formula; symmetry; functional; remark; result
Ta5Mn4Fe; P4/mmm; r2SCAN meta-GGA; metallic, and in good metals electrons carry most of the heat; "B/G 2.09; longitudinal elastic wave velocity (v_l) 5.40 km s⁻¹; transverse speed of sound 2.92 km s⁻¹; average acoustic velocity 3.26 km s⁻¹; Θ_D 401 K; lower limit of lattice thermal conductivity 1.1 W/(m·K)"
Sr2PdSi; Amm2; r2SCAN meta-GGA; -; "reflectivity for light of wavelength 450 nm 42 %; reflectivity for light of wavelength 550 nm 45 %; reflectivity for light of wavelength 633 nm 51 %; reflectivity for light of wavelength 650 nm 52 %"
Ba3Pd4Ge2; C2/m; r2SCAN meta-GGA; -; "NN Pd–Ge separation 2.55 angstrom; NN Ba–Pd separation 3.28 angstrom"
ordered Ta2Se0.5S0.5; P4mm; r2SCAN+rVV10; -; "elastic stiffness constant C11 277 GPa; elastic stiffness constant C12 139 GPa; elastic stiffness constant C13 33.2 GPa; elastic stiffness constant C33 78.1 GPa; elastic stiffness constant C44 39.9 GPa; elastic stiffness constant C66 116 GPa"
La5Pb3C; P6_3/mcm; r2SCAN meta-GGA; -; "La 5d projected DOS at the Fermi level (states/eV per La atom) 0.73; La 4f projected DOS at the Fermi level (states/eV per La atom) 0.080; Pb 6s projected DOS at the Fermi level (states/eV per Pb atom) 0.008; Pb 6p projected DOS at the Fermi level (states/eV per Pb atom) 0.68; C 2p projected DOS at the Fermi level (states/eV per C atom) 0.27"
CaCo3Rh3As4; P-6m2; r2SCAN meta-GGA; -; ρ × λ (worst axis) 48.2 ×10⁻¹⁶ Ω m²
K2Pt(IO3)6; R-3; r2SCAN meta-GGA; -; "NN I–O separation 1.81 angstrom; NN Pt–O separation 2.00 angstrom; NN K–O separation 2.78 angstrom"
Sc2MgAg6; C2/m; r2SCAN meta-GGA; -; "400–700 nm absorption cross section per volume of a sphere in water in the small-particle limit 20 μm²/μm³; 700–1350 nm absorption cross section per volume of a sphere in water in the small-particle limit 7.6 μm²/μm³"
Pd5B2; C2/c; r2SCAN meta-GGA; -; "⟨q_Bader⟩(Pd) -0.08 e; ⟨q_Bader⟩(B) 0.19 e"
Zr4C3Sb; P6_3/mmc; r2SCAN meta-GGA; -; computed band-gap energy 0.0 eV
CoNi2Cu2; P-3m1; r2SCAN meta-GGA; -; "⟨q_Bader⟩(Co) 0.14 e; ⟨q_Bader⟩(Ni) -0.07 e; ⟨q_Bader⟩(Cu) 0.00 e"
Gd2Pt; Pnma; r2SCAN meta-GGA; -; "⟨q_Bader⟩(Gd) 1.29 e; ⟨q_Bader⟩(Pt) -2.58 e"